Sb at the fcc Cu Σ9 (221)[1-10] symmetric tilt GB, area per solute atom of 0.77 nm² by DFT (r2SCAN) (remark: only its sign was checked against measurements) -> Rice-Wang change in work of separation per solute atom, solute at its most stable site on either fracture surface (negative if embrittling) -1.85 eV, change in work of separation per unit area (solute at its most stable site on either fracture surface) -0.39 J m-2
Ti at the Σ13 (31-40)[0001] symmetric tilt grain boundary in hcp Ru, area per solute atom of 0.83 nm² by DFT (PBEsol) (remark: only its sign in r2SCAN was checked against measurements) -> Rice-Wang change in work of separation per solute atom, solute at its most stable site on either fracture surface (negative if embrittling) -0.18 eV
Zr-doped Σ3(110) twist grain boundary in bcc molybdenum, area per solute atom of 0.84 nm² by RPBE (remark: only its sign in r2SCAN was checked against measurements) -> Rice-Wang change in work of separation per solute atom, solute at its most stable site on either fracture surface (negative if embrittling) -0.93 eV
Zn segregant at the Σ11 (113)[1-10] STGB in fcc Ir, area per solute atom of 0.86 nm² by DFT (PBEsol) (remark: only its sign in r2SCAN was checked against measurements) -> Rice-Wang embrittlement energy per solute atom, signed negative for embrittlers and positive for cohesion enhancers, solute not redistributed after cleavage -0.87 eV